## La3YZr4O14 [R-3m]
r2SCAN results
electron effective mass: 1.00 m₀